Formula  Space group  System  Theory  Remark  Result
Ba$_{2}$MgP$_{2}$  Ibam, no. 72  -  HSE06  -  high-frequency relative permittivity 7.27; index of refraction 2.70; optical birefringence 0.171; optical reflectivity at photon energies below E$_{g}$ 0.211; α$_{e}$ 24.0 Å³ per formula unit
hexagonal KZnCO3F  P-6c2  -  r²SCAN  -  phonon cut-off frequency ν$_{max}$ 1553 cm-1; maximum longitudinal phonon frequency at the Gamma point 1553 cm-1; mean phonon frequency 445 cm-1; T$_{D}$ derived from the average phonon frequency 854 K; largest frequency gap in the phonon band structure 339 cm-1; zero-point energy 82.8 meV per atom
LaNi$_{4}$Si  Cmmm, no. 65  -  r²SCAN  -  average on-site force constant of La 113 N/m; average on-site force constant of Ni 118 N/m; average on-site force constant of Si 147 N/m
CaTi4O8  P-1  -  r²SCAN+U and HSE06  -  frequency of the most intense IR-active phonon 321 cm-1; maximum IR mode intensity 2261 km/mol; total IR intensity 14315 km/mol; frequency of the highest polar LO mode 779 cm-1
Sr$_{2}$CaMoO$_{6}$  Fm$\bar{3}$m, no. 225  conduction electrons  r²SCAN + SOC  -  Seebeck coefficient α for a doping density of 1e+18/cm³ at 900 K -769 uV/K; Seebeck coefficient α for a doping density of 1e+19/cm³ at 900 K -570 uV/K; Seebeck coefficient α for a doping density of 1e+20/cm³ at 900 K -373 uV/K; Seebeck coefficient α for a doping density of 1e+21/cm³ at 900 K -182 uV/K
AgHg2InSe4  Cm  electrons  r²SCAN + SOC  The undoped crystal's own electrons and holes change the coefficient by 10 μV/K or more up to 10¹⁸ per cm³ at 300 K, up to 10¹⁹ at 600 K and up to 10¹⁹ at 900 K, and the second set's often at heavier doping and lower temperature too. Those values hang on the gap, and on giving electrons and holes the same relaxation time. r2SCAN usually makes a gap too narrow. HSE06 gives these bands a gap of 0.23 eV  Seebeck coefficient α for a doping density of 1e+18/cm³ at 300 K -46 uV/K; Seebeck coefficient α for a doping density of 1e+19/cm³ at 300 K -64 uV/K; Seebeck coefficient α for a doping density of 1e+20/cm³ at 300 K -21 uV/K
LiBaB$_{3}$S$_{6}$  Cc, no. 9  -  r²SCAN  -  specific heat at constant volume at 298 K 0.570 J/(g K)
Ho$_{3}$CuGeS$_{7}$  P6$_{3}$, no. 173  -  r²SCAN  -  average on-site force constant of Ho 115 N/m; average on-site force constant of Cu 113 N/m; average on-site force constant of Ge 272 N/m; average on-site force constant of S 137 N/m
Hg$_{2}$ZnO$_{3}$  Cmc2$_{1}$, no. 36  -  r²SCAN + SOC  The undoped crystal's own electrons and holes change the coefficient by 10 μV/K or more up to 10²⁰ per cm³ at 300 K, up to 10²⁰ at 600 K and up to 10²¹ at 900 K, and the second set's often at heavier doping and lower temperature too. Those values, of which some even have their sign reversed, hang on the gap, and on giving electrons and holes the same relaxation time. r2SCAN usually makes a gap too narrow. HSE06 gives these bands a gap of 0.08 eV  thermoelectric power of the undoped crystal at 300 K -52 uV/K; thermoelectric power of the undoped crystal at 600 K -61 uV/K; thermoelectric power of the undoped crystal at 900 K -57 uV/K
Na$_{4}$B$_{2}$O$_{5}$  C2/c, no. 15  conduction electrons  HSE06 + SOC  -  Seebeck coefficient α for a doping density of 1e+18/cm³ at 900 K -555 uV/K; Seebeck coefficient α for a doping density of 1e+19/cm³ at 900 K -358 uV/K; Seebeck coefficient α for a doping density of 1e+20/cm³ at 900 K -172 uV/K
Ca$_{3}$Ga$_{2}$P$_{4}$  Pnnm, no. 58  -  r²SCAN  -  vibrational contribution to the free energy at 50 K 38 meV per atom; vibrational contribution to the free energy at 100 K 36 meV per atom; vibrational contribution to the free energy at 200 K 21 meV per atom; vibrational contribution to the free energy at 298 K -4 meV per atom; vibrational contribution to the free energy at 600 K -121 meV per atom; vibrational contribution to the free energy at 1000 K -336 meV per atom
K2Mg(SeO3)2  R-3m  at 300 K  r²SCAN  -  a-axis lattice thermal conductivity 2.6 W/(m·K); phonon thermal conductivity along b 2.6 W/(m·K); κ$_{L}$,c 1.2 W/(m·K)